formula  space group  case  functional  remark  result
amorphous In-Zn oxide (In:Zn = 1:2)  -  O atom (bonded to 1 In and 2 Zn; 3.70 Å from the defect) at interstitial H (charge -1; as a hydroxyl; nearest metals Zn at 2.5 Å, Zn at 2.5 Å, In at 2.7 Å, In at 2.9 Å and Zn at 3.0 Å)  r²SCAN  such values missed their lab check; a learned potential made the glass; it may ionize in a larger cell; metals trap two of the electrons, and in HSE06 such forms are almost never as stable as charge +1; includes a lasting rearrangement of the glass  ¹⁷O quadrupole coupling constant (C_Q) 5.31 MHz; asymmetry parameter of the nuclear quadrupole interaction 0.54
O vacancy in the vicinity of the a-HfO2/a-La2O3 interface  -  interface 2, depth 3.2 Å into a-HfO2, 3 hafnium neighbors  HSE  one site in one model; not converged with the cell's size; a lower structure may be missing; this method missed its lab check  effective correlation energy U_eff at charge state +1 -0.02 eV
AlAs (aluminium arsenide)  F-43m, cubic  As recoil, T = 0 K, 144 atoms, CN = 4 (Al), initial velocity along [1 0.08 0.09], 55° off the PKA→bonded neighbor vector, impact parameter b = 1.5 Å to Al 4.5 Å ahead  r2SCAN molecular dynamics  -  max. KE of any other atom (E_PKA = 6.91 eV) 0.8 eV; max. KE of any other atom (E_PKA = 8.29 eV) 1.6 eV; max. KE of any other atom (E_PKA = 9.95 eV) 1.1 eV; max. KE of any other atom (E_PKA = 11.9 eV) 0.9 eV; max. KE of any other atom (E_PKA = 13.1 eV) 0.9 eV; max. KE of any other atom (E_PKA = 14.3 eV) 0.7 eV
gas-phase dissociation Ge(NH2)(dmamp) → Ge(dmamp) + NH2  -  dmamp: 1-dimethylamino-2-methyl-2-propoxo  r2SCAN-D4//ωB97X-D3(BJ)  not checked against measurements  bond strength (BDE, 0 K) 3.32 eV
AlN (aluminium nitride)  -  magnesium-zinc pair (Mg_Al–Zn_Al), charge +1, spin 3/2, about C1 symmetry, nucleus: N with 3 Al at 1.91 Å and 1 Mg at 2.25 Å, with the most spin  r2SCAN on HSE06 geometries  the ground state is unsure  quadrupolar coupling constant C_Q for nitrogen-14 4.13 MHz; site spin magnetisation (Voronoi-cell integration) 0.543 electrons
wurtzite GaN  P63mc  Mn on Ga's site next to Zn on Ga's site, charge 0, spin 3/2, about Cs symmetry, nucleus: Ga with 4 N at 1.94 to 1.95 Å, 3.22 Å from the atom with the most spin, mean of 2 alike  DD-PBE0 on HSE06 geometries  -  C_Q(⁶⁹Ga) 4.53 MHz; site spin magnetisation (Voronoi-cell integration) 0.013 electrons
rock-salt phase of AlN containing 8.33 at.% Ti (cation basis) and 8.33 at.% C (anion basis)  -  unstressed, disorder represented by a single Al44Ti4C4N44 quasirandom cell  LDA  the same calculation in r2SCAN+rVV10 missed its lab check  total energy difference with respect to the wurtzite phase 140.7 meV per formula unit
cleavage of the Si–Si bond in the Si cluster model Si(SiH3)(OH)2-SiH3 by HF in water  -  associative attack at 1 molar etchant, with 6 more water molecules included explicitly  ωB97M-V/SMD//B3LYP-D4  this method missed its lab check  electronic energy of the reactant complex relative to the isolated reactants -53.9 kJ mol⁻¹; electronic energy change from the separated reactants to the first transition state (forming the Si-F bond) -16.2 kJ mol⁻¹; first-intermediate (adduct) electronic energy relative to the free reactants -27.7 kJ mol⁻¹; relative electronic energy of the second intermediate (bond cleaved, new group at the center, separated reactants set to zero) -18.3 kJ mol⁻¹; TS3 electronic energy (H transfer, vs. free reactants) -11.7 kJ mol⁻¹; electronic energy of the post-reactive complex measured from the reactants at infinite separation -169.8 kJ mol⁻¹
near-interface As dangling bond back-bonded to one Al, one Ga and one In in Al2O3/As-terminated In0.5Ga0.5As(001)  -  1.0 Å into the In0.5Ga0.5As from interface 2, the lower As-terminated (001) face of In0.5Ga0.5As against Al2O3, total charge 0, reaction: As-H + HCl → As-Cl + H2  r²SCAN  one path at one site in one model; an end point may not be fully relaxed; more than one step, with one saddle converged; the path dips below its end; not checked against measurements  barrier height for the reverse reaction 0.78 eV
Sn at the Σ11 (113)[1-10] STGB of Rh (fcc)  -  dopant on Rh site, 8.35 dopant atoms/nm²  r2SCAN + Landauer transport  this method missed its lab check on pure metals' clean boundaries; may not be converged  change in specific resistance relative to the clean grain boundary 0.564 fΩ m²; RA product 0.758 fΩ m²; mean electron reflectance 64.1 %; areal Landauer conductance 0.8456 ×10¹⁵ S/m²
O-deficient site (V_O) with added S close to the a-HfO2/a-SiO2 interface  -  0.3 angstroms inside the HfO2 (amorphous) from interface 1  TASK  one site in one model; a metastable level in HSE06; includes a wider rearrangement of the stack; the same calculation in HSE06 missed its lab check  E_t − E_v (+2/+1), a-HfO2 1.66 eV
the aqueous equilibrium [Au(C3H4N2)(OH)] + C3H3N2⁻ ⇌ [Au(C3H3N2)2]⁻ + H2O  -  ligand, in any protonation state: imidazole  DLPNO-CCSD(T)/CBS//B3LYP-D4 plus ωB97M-V/SMD solvation with no outer waters  the same calculation in ωB97M-V/SMD missed its lab check; the method's mean absolute error on like measurements is 9.5 log units  log₁₀ K_bind (25 °C) 11.5
monoclinic zirconium(IV) oxide  P21/c, monoclinic  hafnium-titanium pair (Hf_Zr–Ti_Zr), charge -2, spin 1, about C1 symmetry, nucleus: Ti with 7 O at 2.15 to 2.34 Å, part of the defect and with the most spin  r2SCAN on HSE06 geometries  transition-metal guests' couplings missed their lab check; much of the isotropic part may be the PAW potential's error; the orbital term is left out, and may be large; in a test radical the isotropic part was over 25% off the all-electron value  ⁴⁷Ti isotropic hyperfine coupling constant 18.8 MHz
gaseous InMe2(OSiMe3)  -  name: dimethyl(trimethylsiloxo)indium  binary-encounter-Bethe (BEB) theory on Hartree-Fock orbitals with an ωB97M-V threshold  not checked against measurements  10 eV total electron ionisation (EI) cross-section 0.208 Å²; 12 eV total electron ionisation (EI) cross-section 1.02 Å²; 15 eV total electron ionisation (EI) cross-section 2.86 Å²
reaction Ru(acac)2(CO)2* → Ru(CH3C(O)CHC(CH2)O)(acac)(CO)2* + H* on Ru(10-15)  -  acac: acetylacetonate  harmonic transition-state theory on optB88-vdW//rev-vdW-DF2  the same calculation in rev-vdW-DF2 missed its lab check on barriers; the barrier may be far too high, as the path may not begin at the reactant's lowest pose  log10 k_fwd (s⁻¹) at 200 °C 8.1; log10 k_fwd (s⁻¹) at 300 °C 8.8; log10 k_fwd (s⁻¹) at 400 °C 9.3
β-Si3N4(0001), surface coverage 6.0 NH2 nm⁻² and 6.0 NH nm⁻²  -  reaction N-Si(SiCl3)Cl2* + N2H4 → N-Si(SiCl3)Cl(NHNH2)* + HCl (co-reactant's ligand exchange; following N-H* + Si2Cl6 → N-Si(SiCl3)Cl2* + HCl; the grafted Si is bonded to one NH of the surface; SiCl3 = trichlorosilyl), A = 1.50 nm² per surface cell  rev-vdW-DF2//r2SCAN+rVV10  r2SCAN+rVV10 missed its lab check on barriers; a higher saddle may lie on the way  surface reaction barrier from the adsorbed reactant, E_act 0.88 eV; transition state energy with respect to the isolated reactants 0.16 eV; energy barrier of the reverse surface reaction, from adsorbed products 0.78 eV; overall reaction barrier, maximum energy rise from any state to a subsequent state, including product desorption 1.08 eV
P42/nmc tetragonal ZrO2 containing 6.25% scandium and 3.12% molybdenum on the metal sites  -  unstressed, disorder represented by a single Zr29Sc2MoO64 quasirandom cell  GGA-PBEsol  the same calculation in r2SCAN+rVV10 missed its lab check  energy difference from the polar Pca2_1 phase, E − E(Pca2_1) 15.8 meV per formula unit
the reaction AlH(N(CH3)2)2* → AlH(N(CH3)2)* + N(CH3)2* on Al-terminated D023-ZrAl3(110)  -  -  optB88-vdW//rev-vdW-DF2  the same calculation in rev-vdW-DF2 missed its lab check  activation barrier relative to the adsorbed reactant 0.89 eV; E_TS − E(gas-phase reactant) -2.13 eV
polar o-HfO2 with 6.25% of the cations replaced by Ho and 1.56% of the O sites left vacant as compensation  -  fully relaxed at zero stress, one Hf30Ho2O63 special quasirandom structure, uniform switching path that exchanges the polar and spacer layers  HSE06 on r2SCAN+rVV10 geometries  not checked against measurements; may be too low, as this method's own top may lie elsewhere; another path to the same state is lower  ΔE_sw (switching barrier) 52.8 meV per formula unit
bare InP(001)(2×4) mixed-dimer surface  -  reaction Si2H6(g) → SiH3* + SiH3* (dissociative adsorption; SiH3 goes to the P atom and SiH3 to the In atom) at the two atoms of one dimer (bare In and bare P), A = 2.77 nm² per surface cell  rev-vdW-DF2//r2SCAN+rVV10  r2SCAN+rVV10 missed its lab check on barriers; the path's product lies well above the lowest  activation energy for the back reaction 0.68 eV
interfacial N in the Mo(110)/two-layer graphene coincidence supercell  -  most stable interstitial site, one solute atom per 1.12 nm², matched at 16:22 surface cells, rotated by 6.2°, graphene strained by -0.1% and -2.6%  r2SCAN+rVV10  not checked against measurements; an idealized interface, with no sites tried inside the graphene  ΔE_seg from a bulk Mo interstitial site (negative = attractive) -1.65 eV
hydroxylated (0001) slab of hexagonal La2O3 (OH coverage: 10.0 nm⁻²)  -  N atom (in C9H24N3Zr; bonded to 2 C and Zr; accepting an H bond from O; one of 3 alike) of the adsorbed product of the step O-H* + Zr(NEtMe)4 → O-Zr(NEtMe)3* + HNEtMe, areal coverage of 0.83 per square nanometer  HSE06 ΔSCF on r2SCAN+rVV10 geometries  its lab check passed, but had no case like this; one of several forms of this termination; the surface is metastable, as it has a lower form; the product may have lower forms; a little less sure, as it converged slowly  binding energy E_b of the nitrogen 1s level with respect to the vacuum level of the surface without adsorbates (calibrated to one measured line) 401.19 eV
Si (elemental silicon)  -  gallium-manganese pair (Ga_Si–Mn_i), charge state +1, total spin 5/2, approximate point group C3v  r2SCAN on HSE06 geometries  -  sum of Ga atomic spin populations 0.07 electrons; sum of Mn atomic spin populations 3.94 electrons; sum of Si atomic spin populations 0.99 electrons
hydroxylated monoclinic-phase HfO2 (001), bridging OH density 7.6 per nm²  -  ordered monolayer of the silanetriol C8H20O3Si (O-H* + R-Si(OH)3 → O-Si(OH)2R* + H2O, R = octyl), molecular coverage 3.79 nm⁻², 1 per periodic cell  rev-vdW-DF2  this kind of calculation missed its lab check; the silanes aren't cross-linked  adlayer thickness from the outermost atom of the uncoated surface to that of the adsorbates, disregarding hydrogen 8.4 Å